crystal; symmetry; case; method; remark; result
NiAuS2; P2/c, No. 13; -; DFT (r2SCAN); -; "electronic DOS in a window of about ±0.2 eV centered on the Fermi energy 0.574 states/eV per atom; total-energy difference E − E_C2/c 19.13 meV per atom"
Ba4PtNi; C2/m; on the lattice of Ba4PtPd; r2SCAN+rVV10; -; electronic DOS in a window of about ±0.2 eV centered on the Fermi energy 0.502 states/eV per atom
CuMnYSb2; I-4m2, No. 119; -; DFT (r2SCAN); not the ground state; "electronic DOS in a window of about ±0.2 eV centered on the Fermi energy 0.557 states/eV per atom; spin polarization around the Fermi energy -34.53 %; largest atomic spin magnetic moment 3.995 μB"
PbGa4Zn3Sr2; P-4m2, No. 115; +1.6% [110] uniaxial strain; DFT (PBEsol); -; "electronic DOS in a window of about ±0.2 eV centered on the Fermi energy 0.334 states/eV per atom; strain energy 1.327 meV per atom; uniaxial normal stress (compression negative) 1.256 GPa"